{"compound": "orthorhombic Hf₅C₄N", "space_group": "Immm, #71", "method": "r2SCAN meta-GGA", "bulk elastic modulus [GPa]": 253}
{"compound": "trigonal Mg₄Cd₂Se₃Te₃", "space_group": "P3m1, #156", "method": "DFT (PBEsol)", "bulk elastic modulus [GPa]": 43}
{"compound": "trigonal scandium copper phosphide ScCu₃P₂", "space_group": "P3̄m1, #164", "system": "at the lattice parameters of YCu₃P₂", "method": "DFT (PBEsol)", "bulk elastic modulus [GPa]": 97}
{"compound": "trigonal lithium rhenium iodide Li₂ReI₆", "space_group": "P3̄1m, #162", "method": "r2SCAN+rVV10", "remark": "not the ground state", "bulk elastic modulus [GPa]": 14}